Calculated properties

Within r2SCAN+rVV10, BaRhAuBi2 (space group P21/m) is found to have a 6s-projected electron count per Bi site in the occupied bands of 1.8, an occupied Bi 6s band center relative to the Fermi level of -11.16 eV, a 6p-projected electron count per Bi site in the occupied bands of 3.6 and an occupied Bi 6p band center relative to the Fermi level of -2.97 eV. Within r2SCAN+rVV10, the calcium lanthanum yttrium antimonide CaLaY2Sb4 (space group P2/m) is found to have a 5p-projected electron count per Sb site in the occupied bands of 4.0 and an occupied Sb 5p band center relative to the Fermi level of -1.39 eV.